Simulation summary

Task: estimate the SCAN+rVV10 result for trigonal Pb2ZnI6 (lead zinc iodide) (space group P-31m).
Answer: E_f -0.8 eV/atom

Q: What does DFT-r2SCAN give for orthorhombic In2PAs (space group Pmn21)?
A: The E_f is -0.4 eV/atom.

Q: What does SevenNet-l3i5 (machine-learned potential) give for tetragonal NiZnAs (nickel zinc arsenide) (space group P4/nmm)?
A: The E_f is -0.2 eV/atom.

Task: estimate the DFT (LDA) result for orthorhombic GaB2P3 (space group Imm2).
Answer: E_f -0.3 eV/atom